Compound  Symmetry  Case  Theory  Remark  Result  measured
Ca7TiN6  Ibam, No. 72  -  HSE06 hybrid DFT  -  computed band gap 2.19 eV  -
MgGa2SiAs4  I-42m, No. 121  -  r²SCANh  -  cell volume per atom 23.0 A^3/atom  -
BaYCl5  C2/c  -  r2SCAN meta-GGA  -  electron self-trapping energy 0.45 eV; depth of the electron polaron state below the conduction band minimum 1.19 eV  -
SrNdCuS3  Pnma  elements: metals  r2SCAN meta-GGA  -  minimum swap energy ΔE_swap over pairs of unlike atoms 0.33 eV  -
Zn3In2Te6  R3, No. 146  neutral tellurium monovacancy (V_{Te}), tellurium-rich environment  r²SCAN+rVV10  -  formation energy E_f 1.70 eV  -
HfZr2N  Cmc2_1, No. 36  dilute limit of Sn doping  r2SCAN meta-GGA  -  dissolution energy of tin -0.06 eV; ΔH_sol(Sn) at saturation 1.58 eV; ΔV_rel(Sn) -1.0 Å3  -
CaGeO3 wollastonite  -  -  r2SCAN meta-GGA  -  m*_DOS,e 0.46 m₀; hole density-of-states effective mass 9.46 m₀; minimum energy separation to the next conduction band for states near the CBM 1.48 eV; minimum directional electron effective mass 0.46 m₀; largest principal value of the conduction-band effective mass tensor 0.48 m₀; abs(E_c↑ − E_c↓) 0.00 eV  -
monoclinic GeP  -  -  r²SCAN+D4  -  magnetic moment 0.00 μB per atom  -
Fe2Ir3  R-3m, No. 166  -  r2SCAN meta-GGA  -  K_0 275 GPa  -
tetragonal β-Bi2O3  -  -  HSEsol  -  computed minimum direct band gap 2.64 eV; computed E_gap with SO coupling 2.46 eV; volumetric mass density 9.30 g/cm³; signed distance to the hull of all other phases (positive above) 7 meV per atom  band gap = 2.58 eV (β, tetragonal), band gap = 2.58 eV (β, indirect), density = 9.17 g/cm³ (β, metastable phase)
Zr4GaP (2 2 1) surface  P4/mcc, No. 124  -  r²SCAN+rVV10  -  specific surface energy 2.28 J/m²  -
Ca3MoO6 (1 0 -1) surface  P2_1/c, No. 14  -  r2SCAN meta-GGA  -  specific surface energy 1.03 J/m²  -
Na6PdSi2 (10-11) surface  R-3m, No. 166  -  r2SCAN meta-GGA  -  specific surface energy 0.38 J/m²  -
Ti16Ge2Si14B  P1  no spin  r2SCAN meta-GGA  -  cell volume per atom 14.6 A^3/atom  -
Ba17MnCr12S36 (1 0 -1) surface  P1, No. 1  -  r2SCAN meta-GGA  may be polar  specific surface energy 0.66 J/m²  -
MnSn2Te4  R-3m, No. 166  -  r²SCAN+rVV10  -  maximum local moment m_max 4.20 μ_B; magnetization 0.00 T; spin polarization ratio at the Fermi energy (absolute value) 0.00 %; energy gain of the FM state over the most stable alternative spin configuration -20 meV per magnetic atom  -